Calculated properties

Compound  Case  Functional  Remark  Result
F_O in amorphous In-Ga-Zn-O (In:Ga:Zn = 1:1:2)  charge state +1, fluoride ion, bond lengths F–Zn 2.10 Å, F–In 2.19 and 2.25 Å  r²SCAN  a learned potential made the glass  highest harmonic wavenumber of the defect's atoms, with the host held 329 cm-1; Bader charge of that F -0.79 e
an interstitial N2 molecule in amorphous Ga-Zn oxide (Ga:Zn = 5:1)  charge 0, as an N2 molecule, with N bonded to no metal, and N bonded to no metal  r²SCAN  a learned potential made the glass  highest harmonic wavenumber of the defect's atoms, with the host held 2384 cm-1